At the PBEsol on HSE06 geometries level, the model's 2 O atoms bonded to one Hf, one Si and one Zr in the amorphous SiO2 on the channel's lower face in a stack of Si(001)/SiO₂/Hf₀.₅Zr₀.₅O₂ stack (remark: atoms' shifts narrowly missed their lab check; one small model of the interface; includes this model's interface dipole) shows a mean initial-state O 1s binding-energy shift (relative to the mean line inside the amorphous SiO2 on the channel's upper face) of 0.15 eV, a lowest initial-state O 1s binding-energy shift (relative to the mean line inside the amorphous SiO2 on the channel's upper face) of 0.07 eV and a highest initial-state O 1s binding-energy shift (relative to the mean line inside the amorphous SiO2 on the channel's upper face) of 0.23 eV.
At the DD-PBE0 on r2SCAN+rVV10 geometries level, TiO₂ in the rutile structure with Be on 1 of the Ti sites and F on 2 of the O sites in 16 formula units (lowest arrangement found, stress-free, space group P1) (remark: not checked against measurements; the rutile cell is partly reconstructed; the rutile cell can't hold a distortion that may lower it) shows a calculated band gap of 3.24 eV.